Simulation summary

Calculations on LiScSn2O6 (space group R3) with HSE06 yield a volume per atom of 11.4 Å^3/atom.
Calculations on SrPdP (space group P6$_{3}$/mmc, #194) with MS-B86bl yield a calculated bandgap energy of 0.00 eV.
Calculations on In3Ga3Al2N8 (space group R3m) with HISS+SOC yield a calculated bandgap energy of 2.08 eV.
Calculations on LaCu$_{2}$Al$_{3}$ (space group P6/mmm, #191) with HSE06 yield a bulk modulus of 91 GPa.